First-principles data

| formula | symmetry | system | functional | IP [eV] |
|---|---|---|---|---|
| β-aluminium titanate | Cmcm | (100) facet, outermost layer Al2TiO5, subsurface Al2TiO5, from the bulk band edges | r2SCAN meta-GGA | 6.75 |
| monoclinic CdZnTeSe | Cc | (001) facet, outermost layer Zn (out of CdZn), subsurface TeSe, from the bulk band edges | HSE06 hybrid DFT | 5.71 |
| tetragonal Ti2Pt2GaSb | I-42d | (101) facet, outermost layer TiSb, subsurface Pt and TiGa, from the bulk band edges | HSE06 hybrid DFT | 4.71 |
| YCu7O12 | Im-3 | (110) surface, ending in 2 O over O, from the bulk band edges | r2SCAN meta-GGA | 6.83 |
| monoclinic Be2Sn2As3P | C2 | (001) facet, outermost layer Sn, subsurface As, from the bulk band edges | HSE06 hybrid DFT | 5.23 |
| orthorhombic strontium magnesium tetrafluoride | Cmc21 | (010) facet, outermost layer F, subsurface SrF, from the bulk band edges | r2SCAN meta-GGA | 8.82 |
| spinel cobalt(II,III) sulfide | - | (100) facet, outermost layer 2 S, subsurface 2 Co, from the bulk band edges | r2SCAN meta-GGA | 5.94 |
| monoclinic Ba2BS6 | P21/c | (001) facet, outermost layer Ba, subsurface S and S, from the bulk band edges | HSE06 hybrid DFT | 5.37 |